Calculated properties

[TASK] an O vacancy near the interface of SiO2 on 4H-SiC(11-20), 0.6 Å into the amorphous SiO2 from interface 1 (remark: one site in one model; shallow levels aren't counted): stable charge state across the 4H-SiC band gap = 0.00 e